First-principles data

[MACE-MPA-0 (machine-learned potential)] HfTiRu6C (F-43m): formation energy per atom = -0.35 eV per atom
[revTPSS] NiPdCu4Zn6 (I4/mmm) (remark: doubtful: it includes the strain energy of another functional's geometry): formation energy per atom = -0.20 eV per atom
[MACE-MPA-0 (machine-learned potential)] DyNbO4 (C2/c): formation energy per atom = -3.30 eV per atom
[PBEsol] Cs2TlSb (Imm2): formation energy per atom = -0.35 eV per atom